DFT results

| Crystal | Space group | Case | Theory | Work function [eV] |
|---|---|---|---|---|
| Co₂FeMn | No. 123 | (112)-oriented surface | r2SCAN | 4.11 |
| Fe2GeSi | P4/mmm | (110) surface, no spin | r2SCAN | 4.80 |
| Zr10In3Bi3 | P-62m | (10-10) surface | r2SCAN+rVV10 | 4.20 |
| Ru₂Ta | No. 62 | (111)-oriented surface | r2SCAN+rVV10 | 4.07 |
| MgB | R-3m | (0001) surface | r2SCAN+rVV10 | 4.28 |
| MoPd3 | Pmmn | (011) surface | r2SCAN | 4.91 |
| Ti₃Hf₂C₄ | No. 12 | (312̄)-oriented surface | r2SCAN | 3.62 |
| Ti4Al | Imma | (012) surface | r2SCAN | 3.80 |
| Ni₃Mn₂La | No. 191 | (213̄0)-oriented surface | r2SCAN | 3.25 |
| In₄HgTe₃ | No. 13 | (121)-oriented surface | r2SCAN | 4.31 |
| hexagonal MnPtGa | P63/mmc | (10-12) surface | r2SCAN | 4.53 |
| Y₃GeTe₂ | No. 71 | (010)-oriented surface | r2SCAN+rVV10 | 3.12 |
| Zr₂BiO₂ | No. 139 | (105)-oriented surface | r2SCAN+rVV10 | 4.16 |
| VYB₄ | No. 55 | (041)-oriented surface | r2SCAN | 3.90 |
| Hf2O | Pnnm | (110) surface | r2SCAN | 3.50 |
| Hf2TcIr | Fm-3m | (331) surface | r2SCAN | 4.05 |
| Cu₄Ba₃As₄ | No. 12 | (201)-oriented surface | r2SCAN | 2.24 |
| Al₃CuMn₂ | No. 65 | (100)-oriented surface | r2SCAN | 4.60 |
| Rh₃Cr | No. 221 | (111)-oriented surface | r2SCAN | 4.83 |
| RbIn2As2 | P63/mmc | (11-22) surface | r2SCAN+rVV10 | 3.00 |
| Nb8Fe | R-3 | (3-1-21) surface | r2SCAN+rVV10 | 3.82 |
| OsWTa₂ | No. 225 | (110)-oriented surface | r2SCAN | 4.80 |
| ZrHf₃O | No. 2 | (111̄)-oriented surface | r2SCAN | 3.35 |
| Ru₂TiSc | No. 225 | (110)-oriented surface | r2SCAN | 4.19 |